The point defect Ag_Al in wurtzite AlN (Q = 0, S = 1, ~C1) was studied in r2SCAN on HSE06 geometries, where its total spin-up minus spin-down population of the Ag atoms equals 0.47 electrons, its total spin-up minus spin-down population of the Al atoms equals 0.04 electrons and its total spin-up minus spin-down population of the N atoms equals 1.50 electrons.